DFT results

Q: What does r²SCAN+rVV10 give for La2IrBr (R-3m)?
A: The ε2^inter(0.5 eV) is 38, the ε2^inter(0.75 eV) is 24, the ε2^inter(1 eV) is 12, the ε2^inter(1.25 eV) is 6.4, the ε2^inter(1.5 eV) is 4.9 and the ε2^inter(2 eV) is 6.5.

Task: estimate the DFT-r2SCAN result for YCo2B2 (I4/mmm).
Answer: ε2^inter(3 eV) 8.8 and ε2^inter(5 eV) 7.8

Q: What does DFT-r2SCAN give for ScMgGaSn (Pmmm)?
A: The ε2^inter(0.5 eV) is 58, the ε2^inter(0.75 eV) is 28, the ε2^inter(1 eV) is 22, the ε2^inter(1.25 eV) is 23, the ε2^inter(1.5 eV) is 31 and the ε2^inter(2 eV) is 24.

Task: estimate the DFT-r2SCAN result for BaCaIr2N2 (P-4m2).
Answer: ε2^inter(0.5 eV) 18, ε2^inter(0.75 eV) 22, ε2^inter(1 eV) 15, ε2^inter(1.25 eV) 12, ε2^inter(1.5 eV) 8.5 and ε2^inter(2 eV) 4.1

Task: estimate the DFT-r2SCAN result for Sr2Pt4GaAl3 (P-4m2).
Answer: ε2^inter(3 eV) 5.8 and ε2^inter(5 eV) 4.6

Task: estimate the DFT-r2SCAN result for Sr2Pd6SiP (R-3m).
Answer: ε2^inter(0.5 eV) 41, ε2^inter(0.75 eV) 40, ε2^inter(1 eV) 25, ε2^inter(1.25 eV) 13, ε2^inter(1.5 eV) 14 and ε2^inter(2 eV) 15

Task: estimate the DFT-r2SCAN result for SrRh12B6 (R-3m).
Answer: ε2^inter(3 eV) 14 and ε2^inter(5 eV) 8.0

Task: estimate the DFT-r2SCAN result for neodymium diselenide (NdSe2) (P4/nmm).
Answer: ε2^inter(3 eV) 2.7 and ε2^inter(5 eV) 13

Task: estimate the DFT-r2SCAN result for Ca2PdIn8 (P4/mmm).
Answer: ε2^inter(0.5 eV) 87, ε2^inter(0.75 eV) 78, ε2^inter(1 eV) 63, ε2^inter(1.25 eV) 42, ε2^inter(1.5 eV) 40 and ε2^inter(2 eV) 19

Task: estimate the DFT-r2SCAN result for ScZrNi2Sn2 (R3m).
Answer: ε2^inter(3 eV) 22 and ε2^inter(5 eV) 13

Task: estimate the DFT-r2SCAN result for La3ScIn12 (P4/mmm).
Answer: ε2^inter(0.5 eV) 69, ε2^inter(0.75 eV) 34, ε2^inter(1 eV) 45, ε2^inter(1.25 eV) 43, ε2^inter(1.5 eV) 38 and ε2^inter(2 eV) 22

Task: estimate the DFT-r2SCAN result for ditungsten trinitride (W2N3) (Cm).
Answer: ε2^inter(3 eV) 12 and ε2^inter(5 eV) 11